formula	case	functional	remark	result
zincblende gallium(III) arsenide	pair made of an As monovacancy and a Si substitutional on Ga (V_As–Si_Ga), charge 0, atom: As with 1 Si at 2.46 Å and 3 Ga at 2.46 to 2.47 Å, 2.5 Å from the defect	r2SCAN ΔSCF	such values missed their lab check; one k-point can split like atoms by about 0.3 eV	As 3d core-level shift (CLS) referenced to the ideal bulk crystal 0.02 eV; As 3d initial-state CLS vs. defect-free bulk 0.06 eV; screening contribution to the As 3d binding-energy shift with respect to the pristine crystal -0.04 eV
silicon-I	pair made of a substitutional Te dopant and a substitutional As dopant (Te_Si–As_Si), charge +1, atom: As with 3 Si at 2.35 to 2.36 Å, part of the defect	PBEsol ΔSCF on r2SCAN geometries	such values missed their lab check; one k-point can split like atoms by about 0.3 eV	As 3d core-level shift with respect to As_Si in the +1 charge state -1.02 eV